Crystal  Symmetry  System  Functional  Remark  Directional harmonic mean hole mass ⟨1/mh*⟩⁻¹ [m0]
PtCs₂C₂  P-3m1, #164  [0001] axis strained by +4.5%, remaining dimensions unchanged  SCAN  doubtful  0.503
La₂MgO₄  I4/mmm, #139  ε_biax = +0.8% in the (001) plane  r2SCAN  doubtful  1.818
ordered Hf₀.₅Zr₀.₅O₂  Pc, #7  ε_biax = -4.5% in the (001) plane  BLYP  doubtful  1.374
KAsGeO  R3m, #160  -  r2SCAN  -  1.014